DFT results

Formula & Symmetry & Case & Method & Remark & Result & measured \\
\hline
trigonal C$_{2}$Ge$_{2}$PbSi$_{3}$ & P3m1 & - & PET-MAD-S 1.6 (machine-learned potential) & - & softest optical mode frequency at q = 0 (negative if unstable) 49.89 cm^-1 & - \\
trigonal PbSc$_{4}$Te$_{7}$ & P$\bar{3}$m1 & - & rev-vdW-DF2 & - & orientationally averaged effective hole mass (harmonic average) 0.434 m_0 & - \\
HfTi3O8 & Pmmm & +0.8% uniaxial strain along [010] & optB86b-vdW & - & calculated energy band gap 1.8 eV & - \\
cubic calcium titanate & Pm$\bar{3}$m & - & mBJ & - & average electron effective mass 0.74 m_0 & - \\
monoclinic Hf$_{5}$N$_{6}$Sn & C2/m & +1.2% biaxial strain in the (010) plane & DFT-PBEsol & - & longest Hf bond length in the first coordination shell 2.334 Å; out-of-plane strain ε$_{⊥}$ for the (010) orientation -0.841 % & - \\
trigonal ordered Hf$_{0.2}$Ti$_{0.8}$S$_{0.6}$Se$_{1.4}$ & P3m1 & -2.4% biaxial strain in the (0001) plane & r²SCAN+D3(BJ) & - & lattice parameter a 3.460 Å; c-axis lattice parameter 30.21 Å; ρ$_{calc}$ 5.401 g/cm3; mean NN distance 2.500 Å; shortest Ti–X distance (X in the first shell) 2.406 Å; longest Ti bond length in the first coordination shell 2.555 Å & - \\
rhombohedral ordered LiTa$_{0.5}$Nb$_{0.5}$Se$_{3}$ & R3 & - & DFT-PBE & - & ρ$_{calc}$ 5.662 g/cm3; mean NN distance 2.515 Å; lattice parameter a 6.635 Å; c-axis lattice parameter 17.58 Å; average of the 4 shortest interatomic distances from the Se site 2.649 Å & - \\
tetragonal ordered Ca$_{3}$AsCl$_{1.5}$Br$_{1.5}$ & P4mm & - & DFT-PBEsol & - & average electron effective mass 0.40 m_0 & - \\
monoclinic CoFe$_{2}$Mn & P2/m & -2% biaxial strain in the (001) plane & DFT-PBE & - & volume per atom 11 Å³/atom & - \\
tetragonal O$_{6}$Pb$_{2}$SnTi & P4/mmm & on the lattice of Ca2TiSnO6 & DFT-PBE & doubtful & average electron effective mass 0.69 m_0 & - \\
spinel cadmium aluminum selenide & - & - & DFT (LDA) & - & average electron effective mass 0.07 m_0 & - \\
W6ZnSiSe6 & P-6 & - & GFN1-xTB (tight binding) & - & density of states within about 0.4 eV of the Fermi energy 0.103 states/eV per atom & - \\
tetragonal ordered Cd$_{0.5}$Hg$_{0.5}$S & P$\bar{4}$m2 & +6.75% shear strain between [110] and [001] & HSE06@PBE & - & calculated minimum direct band gap 1.044 eV & - \\
ZrTaTi6Si8 & Pmm2 & - & DFT-r2SCAN & - & longest Ti bond length in the first coordination shell 3.060 Å & - \\
tetragonal ordered BaHg$_{0.5}$Zn$_{0.5}$O$_{2}$ & P4/mmm & -1% biaxial strain in the (001) plane & PBE+D3 & - & volume per atom 19 Å³/atom & - \\
hexagonal ordered Hf$_{0.5}$Zr$_{0.5}$N & P$\bar{6}$m2 & +0.75% biaxial strain in the (10-10) plane & vdW-DF-C09 & - & volume per atom 12 Å³/atom & - \\
hexagonal IrZn & P6$_{3}$/mmc & - & optB88-vdW & doubtful & density of states within about 0.2 eV of the Fermi energy 0.647 states/eV per atom; average Fermi velocity 5.858 10⁵ m/s & - \\
tetragonal Co$_{2}$Fe$_{3}$Ni & P4/mmm & +1.5% biaxial strain in the (001) plane & DFT-PBE & - & density of states within about 0.2 eV of the Fermi energy 1.061 states/eV per atom; spin polarization P close to the Fermi level -71.34 %; largest on-site spin moment 2.771 μ_B; strain energy E$_{s}$ 2.514 meV/atom; direction-averaged in-plane stress σ$_{ip}$ (positive for tension) 2.094 GPa & - \\
θ-alumina & C2/m & -0.5% uniaxial strain along [010] & PBE0 & - & calculated energy band gap 7.0 eV & unstrained Al2O3 (θ, C2/m): band gap 7.4 eV \\
zinc-blende ZnS & F$\bar{4}$3m & - & DFT-HSE06 & - & calculated minimum direct band gap 3.493 eV & band gap 3.54 eV (β, 300 K) \\
rhombohedral LiS$_{2}$Zr & R3m & - & DFT-PBEsol & doubtful: it includes the strain energy of another functional's geometry & E$_{form}$ -1.6 eV atom⁻¹ & - \\
tetragonal Co$_{3}$Mn$_{3}$Pt$_{2}$ & P4mm & -2.4% uniaxial strain along [110] & DFT (LDA) & not the ground state & density of states within about 0.2 eV of the Fermi energy 1.323 states/eV per atom; spin polarization P close to the Fermi level -19.82 %; largest on-site spin moment 3.314 μ_B & - \\
MgCd3S4 & Amm2 & -3% uniaxial strain along [001] & DFT-PBE & - & volume per atom 25 Å³/atom & - \\
Ag3AsO4 & P-43n & - & DFT-PBEsol & - & density of states within about 0.4 eV of the Fermi energy 0.318 states/eV per atom & - \\
Au4In7Sb & Amm2 & +3% uniaxial strain along [010] & PET-OMAD-S (machine-learned potential) & - & volume per atom 24 Å³/atom & - \\
B2 ruthenium aluminide & Pm$\bar{3}$m & +0.5% biaxial strain in the (111) plane & DFT-PBE & without LO-TO splitting & highest phonon wavenumber at q = 0 (without LO–TO splitting) 314 cm^-1 & - \\
SnSi3C2Ge2 & Pm & +1.6% biaxial strain in the (010) plane, other dimensions held & DFT-PBE & - & density of states within about 0.2 eV of the Fermi energy 0.056 states/eV per atom & - \\
trigonal AgClInP & P3m1 & - & PET-OMAD-S+D3(BJ) (machine-learned potential) & - & softest optical mode frequency at q = 0 (negative if unstable) 27.97 cm^-1 & - \\
orthorhombic ordered Zr$_{0.25}$Ti$_{0.75}$O$_{2}$ & Cmmm & - & DFT-PBEsol & - & calculated energy band gap 1.9 eV & - \\
RhPt & R-3m & +0.8% biaxial strain in the (0001) plane & DFT-PBEsol & - & out-of-plane strain ε$_{⊥}$ for the (0001) orientation -0.643 % & - \\
orthorhombic CN$_{3}$Nb$_{4}$ & Amm2 & Amm2 order & DFT (LDA) & - & volume per atom 11 Å³/atom & - \\
hexagonal Cs$_{2}$F$_{9}$Fe$_{2}$Rb & P6$_{3}$/mmc & - & DFT-r2SCAN & - & calculated lowest unoccupied minus highest occupied band energy on the Brillouin-zone sampling grid (can exceed the band gap, 0 if smaller than 0.1 eV) 2.81 eV & - \\